Calculated properties

monoclinic GdSiO (C2/m), neutral point defect v(Si), relative to the pure elements, supercell of 24 atoms by PBEsol → defect formation energy 2.32 eV
tetragonal PtIrBa₂Ge (P4/nmm), neutral point defect v(Pt), relative to the pure elements, supercell of 30 atoms by HSE06 (remark: doubtful: it includes the strain energy of another functional's geometry) → defect formation energy 1.14 eV
monoclinic BaHBr₂ (P2/m), neutral point defect v(Br) (14-fold site), relative to the pure elements, supercell of 32 atoms by SOGGA (remark: doubtful: it includes the strain energy of another functional's geometry) → defect formation energy 4.07 eV
MgHf2O5 (Cmc21), neutral O vacancy (site 3 of 5), 32-atom cell, from the pure elements by HSE06 → defect formation energy 6.61 eV
Ca6Ag16N (Im-3m), neutral C interstitial, 46-atom cell, from the pure elements by r²SCAN+D4 → defect formation energy 0.90 eV
trigonal CdTlSbCl₆ (P312), neutral point defect Hᵢ, relative to the pure elements, supercell of 27 atoms by PET-OMat-S (machine-learned potential) → defect formation energy 1.42 eV
rhombohedral Zr₃Hf₄C₇ (R3m), neutral point defect v(Hf) (site 2 of 4), relative to the pure elements, supercell of 42 atoms by PBEsol → defect formation energy 9.80 eV
cubic Sc₄SeS₃ (Pm3̄m), neutral point defect v(S), relative to the pure elements, supercell of 32 atoms by r²SCAN (remark: doubtful) → defect formation energy 4.21 eV
rhombohedral Sn₆AuPd₈ (R3̄), neutral point defect Pdᵢ, relative to the pure elements, supercell of 30 atoms by PBEsol → defect formation energy -0.87 eV
tetragonal SnPtRuSc (I4̄m2), neutral point defect Pt(Sn), relative to the pure elements, supercell of 32 atoms by MS1 (remark: doubtful: it includes the strain energy of another functional's geometry) → defect formation energy 0.97 eV
monoclinic ScNaAs₂O₇ (C2), neutral point defect v(O) (site 2 of 4), relative to the pure elements, supercell of 33 atoms by r²SCAN → defect formation energy 2.56 eV
SnSSe (P3m1), neutral S-on-Sn antisite (site 3 of 4), 36-atom cell, from the pure elements by PBEsol+D3(BJ) (remark: doubtful: it includes the strain energy of another functional's geometry) → defect formation energy 1.88 eV
monoclinic Al₇Zn₂Sr₃ (C2/m), neutral point defect v(Sr) (16-fold site), relative to the pure elements, supercell of 36 atoms by HSE06 (remark: doubtful: it includes the strain energy of another functional's geometry) → defect formation energy 2.02 eV
tetragonal Al₉CuAgPt (P4mm), neutral point defect Pt(Cu), relative to the pure elements, supercell of 48 atoms by r²SCAN+SOC (remark: doubtful: it includes the strain energy of another functional's geometry) → defect formation energy -1.80 eV
tetragonal AgPtSc (P4/nmm), neutral point defect Sc(Ag), relative to the pure elements, supercell of 24 atoms by PBEsol → defect formation energy 0.41 eV
triclinic ZnHgCd₃S₅ (P1), neutral point defect v(Cd) (site 3 of 3), relative to the pure elements, supercell of 30 atoms by LDA (remark: doubtful: it includes the strain energy of another functional's geometry) → defect formation energy 4.07 eV
rhombohedral Y₅C (R3̄m), neutral point defect Cᵢ, supercell size: 24 atoms, chemical potential limit: Y-rich by r²SCAN → defect formation energy 0.23 eV
tetragonal Ni₁₂Zr (I4/mmm), neutral point defect v(Ni) (12-fold site), supercell size: 26 atoms, chemical potential limit: Zr-rich by HSE06 (remark: doubtful: it includes the strain energy of another functional's geometry) → defect formation energy 1.13 eV
orthorhombic CoTiSr₄O₈ (Cmmm), neutral point defect Oᵢ, relative to the pure elements, supercell of 28 atoms by r²SCAN → defect formation energy 0.79 eV
tetragonal Au₄RhY₅ (P4/mmm), neutral point defect Y(Au) (8-fold site), relative to the pure elements, supercell of 40 atoms by r²SCAN → defect formation energy 3.11 eV
orthorhombic NiNbTa (Fmmm), neutral point defect v(Ni), relative to the pure elements, supercell of 36 atoms by PBEsol → defect formation energy 2.63 eV
Hf2BN (Cmcm), neutral Hf vacancy (7-fold site), 32-atom cell, from the pure elements by HSE06 (remark: doubtful: it includes the strain energy of another functional's geometry) → defect formation energy 4.38 eV
orthorhombic Al₄CuRh₃ (Pmmm), neutral point defect v(Al) (next to 4 Cu and 4 Rh), relative to the pure elements, supercell of 32 atoms by r²SCAN → defect formation energy 2.24 eV
Fe5Co6Si (Immm), neutral Co vacancy (14-fold site), 24-atom cell, from the pure elements by GAM (remark: doubtful: it includes the strain energy of another functional's geometry) → defect formation energy 2.60 eV
orthorhombic Al₈Cu₄Yb (Immm), neutral point defect Cu(Al) (10-fold site), relative to the pure elements, supercell of 26 atoms by HSE06 (remark: doubtful: it includes the strain energy of another functional's geometry) → defect formation energy -0.43 eV
cubic Mn₂Ti (Fd3̄m), neutral point defect v(Mn), supercell size: 24 atoms, chemical potential limit: Mn-rich by r²SCAN (remark: doubtful) → defect formation energy 2.20 eV
Sc5Rh2Au (Fmmm), neutral Sc-on-Rh antisite, 32-atom cell, from the pure elements by r²SCAN-L (remark: doubtful: it includes the strain energy of another functional's geometry) → defect formation energy 3.59 eV
monoclinic AlGa₂In₃P₆ (Pm), neutral point defect v(P) (site 1 of 6), relative to the pure elements, supercell of 24 atoms by PBEsol → defect formation energy 2.61 eV
martensitic SnCo₂Nb, neutral point defect v(Sn) (14-fold site), relative to the pure elements, supercell of 32 atoms by r²SCAN (remark: doubtful) → defect formation energy 2.07 eV
monoclinic LuH₂O₂Cl (P2₁/m), neutral point defect v(Cl), relative to the pure elements, supercell of 24 atoms by PBEsol → defect formation energy 4.32 eV
hexagonal Pt₆YB₂ (P6/mmm), neutral point defect v(Y), relative to the pure elements, supercell of 54 atoms by HSE06 (remark: doubtful: it includes the strain energy of another functional's geometry) → defect formation energy 5.74 eV
monoclinic LaTeO₄F (C2/m), neutral point defect v(O) (site 1 of 3), relative to the pure elements, supercell of 28 atoms by r²SCAN+D4 (remark: doubtful: it includes the strain energy of another functional's geometry) → defect formation energy 0.68 eV